{"compound": "near-interface V_Si in the Si(001)/SiO2 system, interface model 3", "system": "4.8 Å from interface 2 into the Si, bonded to 4 Si atoms", "method": "TASK", "remark": "one site in one model; one charge is only metastable; a nearby site is lower; a lower state of another sort isn't counted; the defect moves or rebonds away from this site; the carrier is trapped on other atoms nearby; not converged with the cell's size; the same calculation in HSE06 missed its lab check", "defect level (-1/-2) above E_V of silicon [eV]": 1.21}